When monoclinic Sc$_{2}$CoGaGe (space group C2/m, monoclinic) is calculated with r²SCAN+rVV10, the DOS near E$_{F}$ (about ±0.2 eV) is 0.592 states/eV per atom.
When trigonal LiIn$_{2}$F$_{6}$ (space group P321, trigonal) is calculated with DFT (r2SCAN), the DOS near E$_{F}$ (about ±0.2 eV) is 0.139 states/eV per atom.
We ran OFR2 on trigonal ordered Hf$_{0.5}$Ti$_{2.5}$C$_{2}$ (space group P3m1, trigonal) and found that its DOS near E$_{F}$ (about ±0.2 eV) is 0.322 states/eV per atom.
We ran SOGGA11 on monoclinic Ag$_{7}$Zn$_{3}$ (space group C2/m, monoclinic) (-3% biaxial strain in the (001) plane) and found that its DOS near E$_{F}$ (about ±0.2 eV) is 0.250 states/eV per atom.
We ran r²SCAN+rVV10 on trigonal Ta$_{4}$Mo$_{2}$C$_{3}$ (space group P3m1, trigonal) (remark: doubtful: the average over energy may be far from the value at the Fermi level itself, and can even change the other way) and found that its DOS near E$_{F}$ (about ±0.2 eV) is 0.326 states/eV per atom.
We ran r²SCAN+rVV10 on tetragonal Pd$_{6}$SbTe$_{2}$ (space group I4mm, tetragonal) (+0.5% biaxial strain in the (001) plane) and found that its DOS near E$_{F}$ (about ±0.2 eV) is 0.486 states/eV per atom, its E(ε) − E(0) is 0.044 meV per atom and its average in-plane stress (tensile positive) is 0.486 GPa.
We ran LAK on TaAlN (space group P4/nmm) and found that its DOS near E$_{F}$ (about ±0.2 eV) is 0.415 states/eV per atom.
We ran SCAN on monoclinic TaNb$_{3}$As$_{2}$P$_{2}$ (space group C2, monoclinic) (+4.5% biaxial strain in the (001) plane) and found that its DOS near E$_{F}$ (about ±0.2 eV) is 0.176 states/eV per atom.